Relaxed structures from a DFT study of these cases:
- a regular Si-Si bond with added O near the interface of Si4O5N2 on Si(001)
- a regular Si-Si bond near the interface of Si4O5N2 on Si(001)

They can include metastable forms and reference structures, such as a clean host or a free molecule. Learned potentials proposed many of the starting structures, and made any amorphous part.

A periodic cell (H6N22O55Si154, charge -2), relaxed in r2SCAN:
237
Lattice="11.5491 0 0 0 11.5491 0 -0.5436 -0.5228 28.8671" pbc="T T T"
O 6.264 2.636 0.057
O 10.932 7.285 0.17
O 0.392 11.37 0.242
O 3.301 11.358 0.261
Si 9.299 3.846 0.499
Si 10.294 11.428 0.475
Si 2.216 3.569 0.641
O 5.205 6.047 0.586
Si 4.599 7.552 0.641
Si 4.946 11.319 0.599
Si 5.1 3.231 1.038
Si 9.482 7.455 1.012
Si 2.292 7.591 0.992
Si 1.843 11.37 1.075
Si 9.477 1.787 1.768
O 5.544 8.111 1.84
Si 9.548 9.597 1.948
Si 1.766 5.532 1.992
Si 5.471 5.267 2.056
Si 1.792 1.837 2.212
Si 9.32 5.503 2.193
Si 5.347 1.394 2.32
Si 1.817 9.44 2.341
Si 5.535 9.715 2.258
Si 7.516 1.734 3.269
Si 11.29 1.857 3.369
Si 7.369 5.625 3.435
Si 11.361 5.554 3.388
Si 7.61 9.672 3.377
Si 3.614 5.565 3.49
Si 11.337 9.46 3.494
Si 3.555 1.703 3.735
Si 3.677 9.594 3.714
Si 7.458 3.659 4.747
Si 7.488 7.634 4.713
Si 7.564 -0.055 4.824
Si 11.339 3.7 4.832
Si 11.329 7.496 4.793
Si 11.334 11.45 4.774
Si 3.648 3.707 4.933
Si 3.67 7.531 4.856
Si 3.578 11.412 5.113
Si 9.394 7.54 6.14
Si 9.455 -0.111 6.197
Si 1.693 3.692 6.239
Si 5.605 3.684 6.223
Si 9.386 3.706 6.159
Si 1.707 7.535 6.177
Si 5.615 7.564 6.176
Si 5.63 11.425 6.227
Si 1.606 11.409 6.291
Si 5.616 5.636 7.548
Si 9.406 5.633 7.535
Si 9.426 9.479 7.513
Si 1.695 1.783 7.612
Si 5.599 1.771 7.592
Si 9.436 1.797 7.563
Si 1.711 5.634 7.575
Si 1.669 9.451 7.558
Si 5.591 9.482 7.553
Si 3.653 1.752 8.922
Si 7.516 1.761 8.938
Si 3.669 5.637 8.917
Si 7.512 5.635 8.94
Si 11.331 5.634 8.934
Si 3.624 9.488 8.881
Si 7.517 9.489 8.911
Si 11.325 9.475 8.928
Si 11.339 1.781 8.963
Si -0.195 -0.158 10.323
Si 3.64 -0.169 10.29
Si 7.505 -0.16 10.322
Si -0.186 3.697 10.304
Si 3.667 3.679 10.263
Si 7.506 3.684 10.273
Si 3.64 7.59 10.27
Si 7.515 7.581 10.284
Si 11.352 7.581 10.294
Si 9.421 3.643 11.62
Si 1.759 3.655 11.642
Si 5.583 3.685 11.626
Si 9.441 7.603 11.639
Si 5.57 7.655 11.612
Si 1.746 -0.17 11.691
Si 5.549 -0.162 11.664
Si 9.437 -0.155 11.689
Si 1.732 7.558 11.661
Si 9.468 5.611 12.851
Si 5.529 5.691 12.852
Si 5.551 1.758 13.017
Si 1.748 5.586 12.968
Si 1.742 1.753 13.068
Si 9.431 1.759 13.063
Si 1.795 9.461 13.078
Si 5.605 9.522 13.113
Si 9.434 9.493 13.084
Si 7.504 5.766 14.058
Si -0.22 5.438 14.259
Si 3.688 5.672 14.321
Si -0.191 1.708 14.45
Si 7.468 1.724 14.392
Si 3.672 1.81 14.449
Si -0.158 9.417 14.403
Si 3.702 9.455 14.536
Si 7.545 9.617 14.53
Si 7.318 3.854 15.307
Si -0.127 7.364 15.536
Si 7.518 7.54 15.604
Si -0.188 -0.241 15.815
Si 3.739 -0.105 15.828
Si -0.262 3.614 15.843
Si 3.611 3.804 15.759
Si 3.728 7.473 15.887
Si 7.624 -0.025 16.061
Si 9.071 3.855 16.753
Si 5.619 4.44 16.82
Si 9.484 7.085 16.773
Si 1.68 6.876 16.934
Si 1.747 0.166 17.033
Si 5.776 6.785 16.961
H 1.718 1.663 17.084
Si 1.7 4.377 17.064
Si 5.591 -0.053 17.316
N 9.292 5.426 17.421
Si 9.684 -0.043 17.476
O 8.315 2.765 17.809
O 1.369 7.845 18.246
O 5.379 10.105 18.237
O 6.039 3.942 18.375
N 9.782 7.631 18.423
O 10.249 1.113 18.544
N 5.666 1.329 18.452
O 6.285 6.964 18.528
O 9.484 10.24 18.487
Si 6.91 2.594 18.621
O 1.982 3.708 18.558
Si 9.717 6.002 18.945
Si 1.855 -0.066 19.366
Si 9.396 8.931 19.426
O 11.148 5.437 19.468
N 3.57 -0.115 19.64
O 3.424 8.659 19.587
Si 4.44 9.93 19.57
Si 1.814 8.367 19.698
Si 4.554 1.308 19.804
Si 7.153 7.048 19.891
Si 10.879 1.316 20.037
N 1.058 1.478 19.966
Si 1.934 3.029 20.029
N 7.809 8.654 20.024
O 7.413 2.312 20.13
N 8.507 5.913 20.132
N 1.196 9.982 20.081
N 3.496 2.518 20.577
O 1.374 7.091 20.696
O 7.566 -0.312 20.828
Si 0.465 5.689 20.82
O 10.375 9.02 20.779
O 5.422 9.691 20.837
O 10.611 -0.007 20.923
O 10.162 2.499 20.897
O 1.345 4.285 20.985
H 6.173 6.816 20.954
Si 7.028 9.73 21.081
Si -0.101 10.19 21.193
Si 7.059 1.177 21.251
N 5.378 1.153 21.368
Si 9.042 5.63 21.731
N 10.777 5.845 22.041
H 2.91 0.521 22.099
Si 3.885 1.614 22.08
O 8.641 4.145 22.233
Si 9.274 2.663 22.266
O 8.019 1.641 22.47
O 8.129 6.676 22.564
O 7.346 9.255 22.613
O 0.521 10.375 22.694
Si 7.26 7.797 23.318
O 5.669 7.42 23.367
O 3.936 2.068 23.649
O 10.212 2.446 23.557
H 1.345 4.738 23.725
Si 11.002 6.124 23.73
O 10.849 7.71 24.085
Si 1.011 10.893 24.177
H 7.093 4.379 24.324
N 0.906 5.426 24.322
O 3.26 8.101 24.326
O 2.51 -0.051 24.362
O 9.686 5.5 24.464
O 0.085 0.572 24.663
Si 4.735 7.519 24.686
Si 3.599 1.031 24.905
Si 10.494 1.673 24.946
N 7.87 7.713 24.915
N 0.912 9.477 25.131
N 7.14 4.936 25.166
O 4.914 0.179 25.301
Si 8.426 6.06 25.322
Si 10.948 8.731 25.349
O 4.625 6.027 25.358
O 9.835 9.892 25.412
O 9.218 0.888 25.541
Si 2.24 8.506 25.546
N 5.41 8.612 25.823
N 7.312 10.497 25.932
O 10.93 2.794 26.013
Si 1.413 5.533 25.977
Si 7.096 8.797 26.018
O 3.137 1.925 26.175
Si 5.763 5.164 26.159
O 1.87 7.069 26.207
Si 8.922 10.991 26.203
O 2.551 4.457 26.408
Si 5.988 -0.093 26.506
O 3.005 9.397 26.641
O 10.926 7.902 26.73
O 6.7 1.34 26.783
N 5.162 3.68 26.784
N 8.914 6.141 26.944
N 0.059 5.253 27.009
Si 3.475 3.274 27.062
Si 4.503 9.148 27.175
Si -0.332 3.613 27.372
O 6.328 6.068 27.389
Si 10.501 6.499 27.439
O 7.51 8.385 27.536
Si 6.353 2.699 27.585
N 5.146 10.628 27.831
O 9.215 11.008 27.797
Si 7.67 6.8 27.948
O 0.859 2.813 28.099
O 7.662 3.473 28.122
O 4.424 7.936 28.225
O 10.088 3.626 28.498
H 1.229 7.326 28.506
N 3.252 3.015 28.776

A periodic cell (H6N22O55Si154, charge +2), relaxed in r2SCAN:
237
Lattice="11.5491 0 0 0 11.5491 0 -0.5436 -0.5228 28.8671" pbc="T T T"
O 10.928 7.275 0.174
O 6.555 3.236 0.315
O 3.281 11.335 0.315
O 0.361 11.354 0.303
Si 9.332 3.826 0.405
Si 10.262 11.414 0.469
Si 2.26 3.542 0.591
Si 4.928 11.281 0.581
O 5.172 6.007 0.672
Si 4.583 7.521 0.654
Si 9.468 7.439 0.982
Si 2.269 7.584 0.984
Si 5.134 3.328 1.081
Si 1.818 11.352 1.097
Si 9.48 1.794 1.764
O 5.529 8.098 1.854
Si 1.74 5.519 1.981
Si 9.517 9.572 1.95
Si 9.261 5.478 2.148
Si 5.409 1.401 2.243
Si 1.789 1.84 2.211
Si 5.368 5.324 2.197
Si 5.505 9.688 2.291
Si 1.786 9.411 2.361
Si 7.538 1.715 3.273
Si 11.287 1.868 3.363
Si 11.313 5.527 3.352
Si 7.59 9.663 3.393
Si 7.351 5.609 3.454
Si 11.303 9.459 3.494
Si 3.513 5.604 3.557
Si 3.599 1.722 3.668
Si 3.639 9.583 3.732
Si 7.467 7.626 4.718
Si 7.559 -0.063 4.835
Si 7.457 3.646 4.752
Si 11.326 3.704 4.836
Si 11.306 7.478 4.773
Si 11.322 11.452 4.769
Si 3.636 3.702 4.939
Si 3.63 7.549 4.91
Si 3.587 11.435 5.084
Si 9.377 7.54 6.131
Si 9.448 -0.102 6.2
Si 1.682 3.688 6.238
Si 5.597 3.676 6.218
Si 9.381 3.699 6.163
Si 1.662 7.544 6.19
Si 5.598 7.562 6.184
Si 5.623 11.432 6.224
Si 1.604 -0.111 6.266
Si 9.39 5.633 7.535
Si 9.42 9.48 7.513
Si 1.683 1.788 7.62
Si 5.588 1.774 7.6
Si 9.428 1.798 7.576
Si 1.699 5.633 7.58
Si 5.606 5.632 7.552
Si 1.659 9.475 7.551
Si 5.581 9.487 7.555
Si 3.642 1.756 8.924
Si 7.505 1.764 8.941
Si 3.659 5.639 8.912
Si 7.502 5.637 8.94
Si 11.316 5.641 8.93
Si 3.613 9.498 8.871
Si 7.507 9.494 8.906
Si 11.314 9.494 8.921
Si 11.328 1.784 8.97
Si 3.633 -0.164 10.286
Si 7.5 -0.153 10.315
Si 11.351 -0.154 10.32
Si 3.655 3.685 10.258
Si 7.496 3.691 10.269
Si 11.351 3.705 10.296
Si 3.632 7.597 10.252
Si 7.505 7.585 10.273
Si 11.351 7.588 10.278
Si 1.747 3.667 11.641
Si 5.573 3.692 11.625
Si 9.411 3.65 11.617
Si 9.434 7.614 11.629
Si 5.56 7.666 11.608
Si 1.739 -0.166 11.695
Si 5.544 -0.157 11.663
Si 9.429 -0.149 11.682
Si 1.725 7.569 11.66
Si 9.464 5.62 12.839
Si 5.513 5.7 12.844
Si 5.546 1.767 13.014
Si 1.742 5.598 12.961
Si 1.734 1.761 13.059
Si 9.429 1.765 13.051
Si 1.791 9.467 13.085
Si 5.598 9.527 13.108
Si 9.432 9.5 13.072
Si 7.497 5.782 14.046
Si -0.228 5.446 14.253
Si 3.678 5.682 14.32
Si -0.197 1.711 14.445
Si 7.468 1.729 14.386
Si 3.659 1.815 14.445
Si -0.171 9.427 14.404
Si 3.702 9.466 14.536
Si 7.542 9.63 14.518
Si 7.314 3.864 15.284
Si -0.127 7.37 15.529
Si 7.519 7.555 15.591
Si 3.606 3.811 15.749
Si -0.184 -0.232 15.813
Si 3.729 -0.097 15.826
Si -0.263 3.619 15.83
Si 3.73 7.482 15.885
Si 7.618 -0.011 16.057
Si 9.062 3.863 16.753
Si 5.62 4.448 16.814
Si 9.484 7.087 16.783
Si 1.676 6.892 16.948
Si 1.743 0.168 17.047
H 1.715 1.667 17.044
Si 5.78 6.804 16.967
Si 1.702 4.376 17.08
Si 5.58 -0.041 17.325
N 9.293 5.43 17.41
Si 9.688 -0.034 17.494
O 8.302 2.759 17.769
O 1.36 7.863 18.238
O 5.369 10.106 18.209
O 6.048 3.951 18.35
N 5.657 1.343 18.434
N 9.779 7.635 18.413
O 10.249 1.13 18.534
O 1.987 3.695 18.548
O 6.301 6.965 18.514
O 9.477 10.233 18.462
Si 6.908 2.594 18.617
Si 9.718 6.006 18.952
Si 1.854 -0.061 19.39
O 11.154 5.445 19.45
Si 9.393 8.935 19.43
N 3.572 -0.109 19.619
O 3.422 8.663 19.555
Si 4.438 9.932 19.56
Si 1.814 8.376 19.703
Si 4.552 1.315 19.806
Si 7.154 7.05 19.899
Si 10.877 1.325 20.045
N 1.056 1.48 19.961
Si 1.937 3.03 20.037
N 7.807 8.657 20.017
O 7.425 2.309 20.111
N 8.507 5.915 20.128
N 1.198 9.989 20.09
N 3.498 2.52 20.576
O 1.375 7.094 20.681
O 7.57 -0.309 20.81
Si 0.466 5.693 20.815
O 10.379 9.02 20.768
O 5.422 9.695 20.818
O 10.597 -0.011 20.898
O 10.168 2.505 20.907
H 6.158 6.815 20.944
O 1.345 4.289 20.97
Si 7.027 9.737 21.078
Si 7.068 1.178 21.245
Si -0.108 10.197 21.201
N 5.386 1.159 21.354
Si 9.044 5.634 21.736
N 10.782 5.85 22.035
H 2.923 0.519 22.099
Si 3.897 1.614 22.085
O 8.64 4.151 22.234
Si 9.275 2.67 22.279
O 8.022 1.644 22.463
O 8.132 6.688 22.558
O 7.339 9.263 22.609
O 0.498 10.404 22.702
Si 7.257 7.804 23.313
O 5.667 7.422 23.36
O 10.198 2.454 23.581
O 3.96 2.056 23.656
H 1.371 4.746 23.714
Si 11.013 6.121 23.728
O 10.854 7.704 24.098
Si 0.987 10.911 24.192
H 7.093 4.405 24.294
N 0.911 5.408 24.326
O 3.246 8.098 24.322
O 2.49 -0.036 24.371
O 9.694 5.499 24.46
O 0.052 0.573 24.709
Si 4.721 7.508 24.667
Si 3.594 1.03 24.907
N 7.868 7.721 24.915
Si 10.454 1.674 24.97
N 7.143 4.951 25.143
N 0.897 9.487 25.137
O 4.9 0.18 25.349
Si 8.433 6.065 25.304
O 4.62 6.019 25.352
Si 10.937 8.735 25.353
O 9.81 9.888 25.426
Si 2.219 8.503 25.534
O 9.162 0.894 25.553
N 5.396 8.588 25.826
Si 1.425 5.529 25.973
Si 7.081 8.793 26.016
N 7.279 10.501 25.971
O 10.858 2.782 26.071
Si 5.77 5.162 26.133
O 3.13 1.933 26.174
O 1.856 7.069 26.208
Si 8.894 10.989 26.201
O 2.579 4.477 26.444
Si 5.935 -0.136 26.564
O 10.919 7.914 26.746
O 2.98 9.365 26.662
N 5.198 3.662 26.765
N 8.915 6.135 26.937
Si 3.51 3.272 27.034
N 0.07 5.253 27.017
O 6.532 1.258 27.103
Si 4.474 9.079 27.17
Si -0.308 3.617 27.385
O 6.324 6.017 27.415
Si 10.503 6.5 27.429
O 7.482 8.371 27.541
Si 6.418 2.772 27.625
O 9.204 11.009 27.805
O 7.916 3.356 27.859
Si 7.661 6.788 27.923
N 5.109 10.543 27.863
O 0.929 2.809 28.049
O 4.406 7.872 28.231
H 1.218 7.337 28.499
O 10.242 3.638 28.651
N 3.32 2.975 28.777

A periodic cell (H6N22O55Si154, charge -1, net moment 1 μB), relaxed in r2SCAN:
237
Lattice="11.5491 0 0 0 11.5491 0 -0.5436 -0.5228 28.8671" pbc="T T T"
O 10.933 7.273 0.169
O 6.551 3.209 0.301
O 3.285 11.328 0.271
O 0.376 11.352 0.258
Si 9.337 3.816 0.418
Si 10.279 11.409 0.477
Si 2.27 3.545 0.609
Si 4.926 11.271 0.594
O 5.18 6.01 0.652
Si 4.582 7.519 0.655
Si 9.478 7.44 0.998
Si 2.274 7.581 0.994
Si 5.14 3.318 1.097
Si 1.828 11.35 1.081
Si 9.49 1.784 1.752
O 5.534 8.097 1.842
Si 9.535 9.577 1.945
Si 1.751 5.515 1.976
Si 9.264 5.473 2.144
Si 5.396 1.391 2.237
Si 1.802 1.829 2.191
Si 5.377 5.316 2.182
Si 1.798 9.425 2.348
Si 5.512 9.693 2.273
Si 7.536 1.717 3.258
Si 11.299 1.858 3.355
Si 11.322 5.531 3.351
Si 7.351 5.617 3.448
Si 7.597 9.662 3.378
Si 11.319 9.451 3.495
Si 3.529 5.615 3.553
Si 3.597 1.716 3.675
Si 3.655 9.595 3.723
Si 7.457 3.646 4.74
Si 7.475 7.628 4.713
Si 7.562 -0.061 4.818
Si 11.332 3.697 4.821
Si 11.308 7.477 4.772
Si 11.331 11.45 4.76
Si 3.643 3.705 4.922
Si 3.633 7.561 4.898
Si 3.582 11.441 5.083
Si 9.383 7.537 6.135
Si 9.455 -0.108 6.188
Si 1.688 3.686 6.23
Si 5.6 3.68 6.214
Si 9.383 3.698 6.153
Si 1.668 7.542 6.189
Si 5.602 7.564 6.18
Si 5.625 11.429 6.216
Si 1.608 11.425 6.269
Si 5.612 5.632 7.546
Si 9.395 5.629 7.53
Si 5.584 9.487 7.55
Si 9.422 9.48 7.508
Si 1.683 1.785 7.61
Si 5.591 1.771 7.588
Si 9.429 1.794 7.564
Si 1.703 5.63 7.572
Si 1.653 9.47 7.551
Si 3.645 1.755 8.916
Si 7.509 1.763 8.936
Si 3.662 5.636 8.911
Si 7.505 5.633 8.939
Si 11.322 5.633 8.93
Si 3.613 9.493 8.87
Si 7.511 9.493 8.905
Si 11.317 9.487 8.926
Si 11.331 1.782 8.964
Si 3.632 -0.167 10.283
Si 7.5 -0.157 10.318
Si 11.347 -0.154 10.324
Si 3.66 3.68 10.259
Si 7.5 3.685 10.272
Si 11.353 3.699 10.301
Si 3.634 7.595 10.258
Si 7.51 7.584 10.277
Si 11.348 7.584 10.284
Si 9.414 3.647 11.62
Si 1.752 3.659 11.639
Si 5.576 3.688 11.625
Si 9.437 7.607 11.634
Si 5.563 7.66 11.606
Si 1.742 -0.168 11.691
Si 5.542 -0.159 11.66
Si 9.429 -0.151 11.689
Si 1.727 7.561 11.658
Si 9.463 5.615 12.848
Si 5.523 5.697 12.848
Si 5.546 1.76 13.016
Si 1.743 5.59 12.966
Si 1.736 1.757 13.065
Si 9.426 1.763 13.063
Si 1.79 9.464 13.08
Si 5.6 9.525 13.111
Si 9.431 9.495 13.08
Si 7.499 5.774 14.052
Si -0.225 5.441 14.255
Si 3.684 5.676 14.317
Si -0.194 1.711 14.447
Si 7.464 1.728 14.389
Si 3.665 1.813 14.446
Si -0.164 9.422 14.402
Si 3.7 9.459 14.534
Si 7.541 9.622 14.523
Si 7.318 3.86 15.3
Si -0.129 7.367 15.533
Si 7.518 7.546 15.602
Si -0.189 -0.236 15.816
Si 3.734 -0.102 15.826
Si -0.266 3.616 15.84
Si 3.608 3.809 15.755
Si 3.728 7.475 15.885
Si 7.621 -0.018 16.06
Si 9.068 3.861 16.75
Si 5.618 4.442 16.817
Si 9.484 7.088 16.775
Si 1.678 6.882 16.937
Si 1.745 0.166 17.037
Si 5.777 6.792 16.963
H 1.72 1.663 17.073
Si 1.699 4.376 17.068
Si 5.587 -0.048 17.314
N 9.293 5.43 17.418
Si 9.684 -0.037 17.483
O 8.311 2.764 17.793
O 1.367 7.851 18.244
O 5.376 10.106 18.225
N 5.664 1.334 18.444
O 6.041 3.946 18.367
N 9.785 7.634 18.42
O 10.248 1.122 18.544
O 6.291 6.963 18.524
O 9.484 10.24 18.48
Si 6.91 2.595 18.616
O 1.985 3.703 18.555
Si 9.721 6.004 18.945
Si 1.855 -0.064 19.373
Si 9.399 8.933 19.428
O 11.154 5.439 19.461
N 3.572 -0.113 19.632
O 3.425 8.661 19.576
Si 4.441 9.931 19.564
Si 1.816 8.371 19.699
Si 4.555 1.31 19.802
Si 7.157 7.047 19.892
Si 10.879 1.32 20.042
N 1.058 1.479 19.966
Si 1.938 3.028 20.031
N 7.811 8.655 20.021
O 7.42 2.311 20.121
N 8.513 5.914 20.131
N 1.199 9.984 20.087
N 3.499 2.517 20.577
O 1.379 7.091 20.691
O 7.571 -0.311 20.821
Si 0.47 5.69 20.817
O 10.379 9.021 20.777
O 5.424 9.694 20.828
O 10.605 -0.009 20.913
O 10.171 2.499 20.913
O 1.35 4.286 20.98
H 6.175 6.814 20.951
Si 7.03 9.733 21.077
Si 7.065 1.178 21.246
Si -0.102 10.194 21.198
N 5.384 1.153 21.359
Si 9.049 5.633 21.733
N 10.786 5.847 22.038
H 2.919 0.516 22.1
Si 3.894 1.609 22.08
O 8.646 4.149 22.236
Si 9.276 2.666 22.279
O 8.02 1.644 22.467
O 8.139 6.683 22.561
O 7.345 9.259 22.61
O 0.511 10.396 22.7
Si 7.264 7.8 23.314
O 5.673 7.417 23.357
O 10.196 2.45 23.584
O 3.955 2.057 23.65
H 1.37 4.742 23.708
Si 11.017 6.12 23.729
O 10.86 7.705 24.09
Si 0.996 10.906 24.189
H 7.107 4.401 24.29
N 0.917 5.408 24.32
O 3.255 8.09 24.313
O 2.497 -0.036 24.37
O 9.699 5.499 24.46
O 0.058 0.57 24.696
Si 4.731 7.504 24.67
Si 3.602 1.032 24.909
N 7.874 7.72 24.912
Si 10.463 1.671 24.974
N 7.15 4.953 25.136
N 0.906 9.481 25.13
O 4.91 0.18 25.334
O 4.63 6.013 25.345
Si 8.439 6.065 25.31
Si 10.943 8.732 25.352
O 9.819 9.888 25.419
Si 2.23 8.498 25.529
O 9.174 0.886 25.552
N 5.402 8.586 25.82
Si 1.432 5.522 25.973
Si 7.085 8.791 26.017
N 7.285 10.497 25.959
O 10.88 2.779 26.065
Si 5.779 5.155 26.135
O 3.138 1.936 26.169
O 1.865 7.064 26.195
Si 8.9 10.982 26.21
O 2.59 4.471 26.425
Si 5.94 -0.139 26.563
O 2.994 9.367 26.643
O 10.929 7.905 26.735
N 5.207 3.657 26.756
N 8.923 6.139 26.935
N 0.075 5.249 27.006
O 6.547 1.261 27.068
Si 3.516 3.271 27.051
Si 4.483 9.08 27.175
Si -0.295 3.612 27.392
O 6.339 6.022 27.399
Si 10.512 6.495 27.434
O 7.491 8.369 27.534
Si 6.426 2.765 27.627
O 9.206 10.994 27.803
O 7.919 3.355 27.858
Si 7.673 6.787 27.936
N 5.118 10.542 27.852
O 0.945 2.816 28.047
O 4.404 7.858 28.212
H 1.229 7.325 28.503
O 10.237 3.64 28.631
N 3.33 2.98 28.772

A periodic cell (H6N22O55Si154), relaxed in r2SCAN:
237
Lattice="11.5491 0 0 0 11.5491 0 -0.5436 -0.5228 28.8671" pbc="T T T"
O 10.931 7.275 0.173
O 6.559 3.242 0.313
O 3.282 11.33 0.284
O 0.368 11.358 0.277
Si 9.335 3.82 0.414
Si 10.27 11.41 0.477
Si 2.268 3.547 0.605
Si 4.924 11.269 0.592
O 5.173 6.01 0.663
Si 4.579 7.521 0.66
Si 9.474 7.441 0.994
Si 2.269 7.586 0.993
Si 5.14 3.325 1.096
Si 1.824 11.352 1.088
Si 9.486 1.79 1.754
O 5.523 8.094 1.859
Si 9.53 9.576 1.945
Si 1.746 5.519 1.976
Si 9.259 5.476 2.144
Si 5.397 1.396 2.234
Si 1.801 1.833 2.196
Si 5.366 5.32 2.192
Si 5.505 9.694 2.276
Si 1.794 9.425 2.352
Si 7.534 1.719 3.263
Si 11.296 1.865 3.358
Si 11.317 5.533 3.352
Si 7.592 9.665 3.38
Si 7.347 5.619 3.451
Si 11.314 9.455 3.495
Si 3.519 5.622 3.56
Si 3.599 1.722 3.675
Si 3.649 9.599 3.728
Si 7.457 3.648 4.74
Si 7.467 7.63 4.711
Si 7.556 -0.059 4.82
Si 11.331 3.702 4.823
Si 11.304 7.48 4.77
Si 11.324 11.456 4.757
Si 3.64 3.71 4.924
Si 3.627 7.566 4.901
Si 3.576 11.447 5.083
Si 9.377 7.541 6.132
Si 9.45 -0.103 6.188
Si 1.685 3.69 6.232
Si 5.598 3.681 6.213
Si 9.381 3.701 6.155
Si 1.662 7.548 6.19
Si 5.596 7.568 6.181
Si 5.619 11.433 6.216
Si 1.601 11.434 6.267
Si 5.61 5.636 7.548
Si 9.387 5.633 7.533
Si 1.643 9.479 7.55
Si 9.417 9.484 7.51
Si 1.677 1.789 7.613
Si 5.588 1.773 7.591
Si 9.426 1.797 7.568
Si 1.699 5.636 7.575
Si 5.578 9.491 7.551
Si 3.641 1.76 8.917
Si 7.504 1.767 8.939
Si 3.659 5.639 8.91
Si 7.501 5.637 8.943
Si 11.316 5.639 8.93
Si 3.605 9.5 8.865
Si 7.505 9.497 8.905
Si 11.311 9.492 8.927
Si 11.328 1.787 8.968
Si 3.627 -0.163 10.281
Si 7.496 -0.152 10.318
Si 11.342 -0.151 10.325
Si 3.655 3.684 10.258
Si 7.495 3.689 10.274
Si 11.344 3.705 10.301
Si 3.628 7.602 10.251
Si 7.504 7.589 10.277
Si 11.343 7.589 10.284
Si 1.746 3.666 11.639
Si 5.571 3.692 11.628
Si 9.408 3.652 11.623
Si 9.431 7.61 11.636
Si 5.555 7.666 11.606
Si 1.738 -0.164 11.692
Si 5.537 -0.154 11.66
Si 9.425 -0.147 11.691
Si 1.722 7.565 11.659
Si 5.516 5.703 12.849
Si 9.456 5.619 12.852
Si 5.542 1.764 13.018
Si 1.738 5.593 12.968
Si 1.729 1.762 13.064
Si 9.421 1.768 13.063
Si 1.785 9.468 13.085
Si 5.595 9.528 13.111
Si 9.426 9.499 13.081
Si 7.492 5.781 14.051
Si -0.231 5.444 14.254
Si 3.678 5.679 14.317
Si -0.2 1.714 14.446
Si 7.46 1.731 14.389
Si 3.657 1.816 14.444
Si -0.17 9.426 14.403
Si 3.698 9.463 14.534
Si 7.536 9.628 14.521
Si 7.314 3.865 15.297
Si -0.134 7.37 15.533
Si 7.515 7.553 15.602
Si -0.191 -0.232 15.817
Si 3.728 -0.098 15.826
Si -0.273 3.618 15.84
Si 3.602 3.813 15.755
Si 3.725 7.478 15.886
Si 7.615 -0.012 16.062
Si 9.062 3.864 16.751
Si 5.613 4.445 16.817
Si 9.48 7.089 16.78
Si 1.674 6.887 16.94
Si 1.742 0.167 17.04
Si 5.774 6.798 16.966
H 1.722 1.666 17.06
Si 1.695 4.375 17.074
Si 5.58 -0.043 17.318
N 9.289 5.432 17.416
Si 9.679 -0.035 17.487
O 8.303 2.762 17.783
O 1.363 7.855 18.242
O 5.368 10.107 18.217
N 5.657 1.339 18.44
O 6.039 3.949 18.362
N 9.781 7.636 18.419
O 10.244 1.125 18.54
O 6.29 6.964 18.523
O 9.476 10.238 18.473
Si 6.905 2.597 18.616
O 1.982 3.701 18.554
Si 9.718 6.006 18.949
Si 1.851 -0.062 19.379
Si 9.393 8.935 19.43
O 11.152 5.443 19.458
N 3.568 -0.11 19.627
O 3.421 8.663 19.568
Si 4.436 9.933 19.562
Si 1.812 8.373 19.701
Si 4.55 1.313 19.804
Si 7.153 7.049 19.896
Si 10.874 1.322 20.043
N 1.053 1.48 19.964
Si 1.934 3.03 20.034
N 7.806 8.656 20.02
O 7.418 2.312 20.117
N 8.509 5.915 20.131
N 1.195 9.987 20.088
N 3.495 2.518 20.578
O 1.375 7.093 20.688
O 7.568 -0.31 20.816
Si 0.466 5.692 20.818
O 10.376 9.022 20.775
O 5.421 9.696 20.823
O 10.6 -0.009 20.908
O 10.167 2.501 20.912
H 6.166 6.814 20.95
O 1.345 4.288 20.978
Si 7.026 9.736 21.078
Si 7.063 1.179 21.245
Si -0.106 10.196 21.2
N 5.382 1.156 21.357
Si 9.045 5.635 21.736
N 10.782 5.849 22.038
H 2.918 0.518 22.1
Si 3.892 1.611 22.083
O 8.641 4.151 22.235
Si 9.273 2.668 22.281
O 8.017 1.645 22.466
O 8.134 6.688 22.559
O 7.34 9.262 22.61
O 0.506 10.4 22.701
Si 7.26 7.804 23.316
O 5.67 7.42 23.36
O 10.193 2.453 23.586
O 3.956 2.057 23.653
H 1.355 4.727 23.717
Si 11.014 6.121 23.731
O 10.859 7.705 24.096
Si 0.992 10.909 24.191
H 7.103 4.404 24.292
N 0.914 5.408 24.322
O 3.252 8.095 24.317
O 2.494 -0.034 24.372
O 9.694 5.501 24.459
O 0.054 0.573 24.698
Si 4.727 7.506 24.671
Si 3.598 1.033 24.911
N 7.871 7.723 24.914
Si 10.458 1.674 24.975
N 7.147 4.955 25.139
N 0.902 9.485 25.134
O 4.906 0.182 25.342
O 4.625 6.015 25.349
Si 8.436 6.067 25.31
Si 10.94 8.735 25.355
O 9.815 9.889 25.424
Si 2.226 8.5 25.532
O 9.169 0.89 25.556
N 5.399 8.586 25.825
Si 1.428 5.524 25.974
Si 7.082 8.793 26.019
N 7.281 10.5 25.965
O 10.874 2.781 26.069
Si 5.775 5.157 26.135
O 3.134 1.937 26.172
O 1.859 7.066 26.197
Si 8.896 10.985 26.21
O 2.585 4.473 26.432
Si 5.935 -0.138 26.569
O 10.925 7.91 26.742
O 2.989 9.363 26.652
N 5.204 3.658 26.759
N 8.92 6.139 26.937
Si 3.514 3.273 27.048
N 0.073 5.251 27.012
O 6.534 1.259 27.094
Si 4.479 9.078 27.177
Si -0.299 3.614 27.393
O 6.334 6.02 27.406
Si 10.509 6.497 27.435
O 7.488 8.37 27.538
Si 6.424 2.771 27.631
O 9.203 10.999 27.806
O 7.923 3.351 27.855
Si 7.668 6.787 27.934
N 5.113 10.54 27.858
O 0.94 2.813 28.051
O 4.407 7.862 28.224
H 1.223 7.33 28.502
O 10.24 3.642 28.642
N 3.329 2.981 28.775
